CuAu-type InGaAs2 was studied in r2SCAN meta-GGA, where its a-axis lattice constant equals 4.155 angstrom, its length of lattice vector c equals 5.918 angstrom, its ρ equals 5.436 g/cm3, its average nearest-neighbor distance equals 2.518 angstrom, its shortest In–neighbor distance in the first coordination shell equals 2.620 angstrom and its longest In–neighbour distance in the first coordination sphere equals 2.620 angstrom.